Bi$_4$AsO$_4$I in C2/m, no. 12 / PBEsol / atomic volume: 19.6 Å³/atom
Mo3VS4Se4 in P3m1 / PBE+D3(BJ) / atomic volume: 18.3 Å³/atom
PbSnCTe in R3m, no. 160, uniaxial strain ε = +1% along [11$\bar{2}$0] / rev-vdW-DF2 / atomic volume: 25.2 Å³/atom
L10 PtPd / PBE / atomic volume: 15.4 Å³/atom